Computed values

We ran r2SCAN meta-GGA on Hf4Sn2C3 [P-3m1] (no spin) and found that its ΔH<sub>f</sub> is -0.81 eV/atom.
We ran r2SCAN meta-GGA on CuTi<sub>10</sub>N<sub>8</sub> (copper titanium nitride) [#1] and found that its ΔH<sub>f</sub> is -1.56 eV/atom.
When Co<sub>9</sub>Ga<sub>8</sub>Sb<sub>2</sub> (cobalt gallium antimonide) [#2] is calculated with r2SCAN meta-GGA, the ΔH<sub>f</sub> is -0.06 eV/atom.
When Li2HfSe3 [C2/m] is calculated with r2SCAN meta-GGA, the ΔH<sub>f</sub> is -1.53 eV/atom.